First-principles data

formula & space group & case & method & remark & result \\
\hline
Mg$_2$NiO$_3$ & P$\bar{3}$m1, #164 & T = 300 K & r²SCAN+U & - & a-axis lattice thermal conductivity 28 W/(m K); phonon thermal conductivity along b 28 W/(m K); c-axis phonon thermal conductivity k$_{ph}$ 19 W/(m K) \\
hexagonal terbium indate & P6$_3$cm, #185 & T = 600 K & r²SCAN & - & phonon thermal conductivity (κ$_{ph}$) 6.2 W/(m K); lattice thermal conductivity κ$_{pure}$ of isotopically pure material 6.2 W/(m K); lattice contribution to the thermal conductivity with 100 nm grains 3.8 W/(m K); phononic thermal diffusivity 2.2 mm²/s; C$_V$ per unit volume 2.77 MJ/(m³ K); mode-heat-capacity-weighted average anharmonic linewidth as a percentage of frequency 4.0 \\
Ca2O6RhTi & P21/c, #14 & absolute temperature 600 K & r²SCAN & - & a-axis lattice thermal conductivity 3.1 W/(m K); phonon thermal conductivity along b 3.2 W/(m K); c-axis phonon thermal conductivity k$_{ph}$ 3.5 W/(m K) \\
V$_3$S$_4$ (trivanadium tetrasulfide) & C2/m, #12 & T = 300 K & r²SCAN & - & a-axis lattice thermal conductivity 11 W/(m K); phonon thermal conductivity along b 13 W/(m K); c-axis phonon thermal conductivity k$_{ph}$ 12 W/(m K) \\
beta-cerium disulfide & - & T = 300 K & r²SCAN & - & a-axis lattice thermal conductivity 3.0 W/(m K); phonon thermal conductivity along b 2.2 W/(m K); c-axis phonon thermal conductivity k$_{ph}$ 3.0 W/(m K) \\
SrMgGe & Pnma, #62 & T = 300 K & r²SCAN & - & a-axis lattice thermal conductivity 3.2 W/(m K); phonon thermal conductivity along b 3.7 W/(m K); c-axis phonon thermal conductivity k$_{ph}$ 2.6 W/(m K) \\
CaMg$_3$Si$_4$O$_{12}$ & C2, #5 & T = 600 K & r²SCAN & - & a-axis lattice thermal conductivity 2.8 W/(m K); phonon thermal conductivity along b 2.4 W/(m K); c-axis phonon thermal conductivity k$_{ph}$ 4.9 W/(m K) \\
L12 Ni$_3$Sn & - & T = 600 K & r²SCAN & metallic, and in good metals electrons carry most of the heat; by r2SCAN, their part is 20 W/(m K) at 300 K; the lattice part leaves out scattering by electrons, so may be too high & phonon thermal conductivity (κ$_{ph}$) 5.1 W/(m K); lattice thermal conductivity κ$_{pure}$ of isotopically pure material 5.2 W/(m K); lattice contribution to the thermal conductivity with 100 nm grains 4.3 W/(m K); phononic thermal diffusivity 1.6 mm²/s; C$_V$ per unit volume 3.25 MJ/(m³ K); mode-heat-capacity-weighted average anharmonic linewidth as a percentage of frequency 2.6 \\
AgScSnS4 & Imma & at 600 K & r²SCAN & - & a-axis lattice thermal conductivity 1.2 W/(m K); phonon thermal conductivity along b 1.1 W/(m K); c-axis phonon thermal conductivity k$_{ph}$ 1.1 W/(m K) \\
Ga2GeO5 & Pnnm & at 300 K & r²SCAN & - & a-axis lattice thermal conductivity 2.4 W/(m K); phonon thermal conductivity along b 3.5 W/(m K); c-axis phonon thermal conductivity k$_{ph}$ 3.6 W/(m K) \\
Ho$_2$SiO$_4$S & Pbcm, #57 & T = 300 K & r²SCAN & - & phonon thermal conductivity (κ$_{ph}$) 3.5 W/(m K); lattice thermal conductivity κ$_{pure}$ of isotopically pure material 3.5 W/(m K); lattice contribution to the thermal conductivity with 100 nm grains 2.7 W/(m K); phononic thermal diffusivity 1.5 mm²/s; C$_V$ per unit volume 2.26 MJ/(m³ K); mode-heat-capacity-weighted average anharmonic linewidth as a percentage of frequency 1.9 \\
La$_3$BeCrS$_7$ & P6$_3$, #173 & T = 600 K & r²SCAN & - & phonon thermal conductivity (κ$_{ph}$) 1.3 W/(m K); lattice thermal conductivity κ$_{pure}$ of isotopically pure material 1.3 W/(m K); lattice contribution to the thermal conductivity with 100 nm grains 1.1 W/(m K); phononic thermal diffusivity 0.74 mm²/s; C$_V$ per unit volume 1.80 MJ/(m³ K); mode-heat-capacity-weighted average anharmonic linewidth as a percentage of frequency 3.6 \\
BiGeSbO6 & P-31c & at 600 K & r²SCAN & - & a-axis lattice thermal conductivity 3.6 W/(m K); phonon thermal conductivity along b 3.6 W/(m K); c-axis phonon thermal conductivity k$_{ph}$ 2.7 W/(m K) \\
CuWO3F2 & P21/m & at 600 K & r²SCAN & - & phonon thermal conductivity (κ$_{ph}$) 2.1 W/(m K); lattice thermal conductivity κ$_{pure}$ of isotopically pure material 2.1 W/(m K); lattice contribution to the thermal conductivity with 100 nm grains 2.0 W/(m K); phononic thermal diffusivity 0.70 mm²/s; C$_V$ per unit volume 3.01 MJ/(m³ K); mode-heat-capacity-weighted average anharmonic linewidth as a percentage of frequency 7.6 \\
GaPSe$_2$S$_2$ & P1, #1 & T = 300 K & r²SCAN+rVV10 & - & a-axis lattice thermal conductivity 4.8 W/(m K); phonon thermal conductivity along b 4.6 W/(m K); c-axis phonon thermal conductivity k$_{ph}$ 5.9 W/(m K) \\
CrTeS$_4$ & P2/m, #10 & T = 600 K & r²SCAN+rVV10 & - & phonon thermal conductivity (κ$_{ph}$) 5.9 W/(m K); lattice thermal conductivity κ$_{pure}$ of isotopically pure material 5.9 W/(m K); lattice contribution to the thermal conductivity with 100 nm grains 4.1 W/(m K); phononic thermal diffusivity 3.1 mm²/s; C$_V$ per unit volume 1.92 MJ/(m³ K); mode-heat-capacity-weighted average anharmonic linewidth as a percentage of frequency 2.2 \\